When Al substituting for Zr paired with C substituting for O in monoclinic ZrO₂ (P2₁/c, #14) (charge 0, spin 1/2, on the O site with 3 Zr at a mean 2.09 Å, about C1 symmetry, nucleus: Zr with 7 O at 2.03 to 2.34 Å, 3.31 Å from the atom with the most spin) is calculated with HSE06 (remark: this charge is never the stable one; the isotropic part lacks core polarization), the anisotropic component (A∥ − A_iso)/2 of the ⁹¹Zr hyperfine tensor is -1.53 MHz.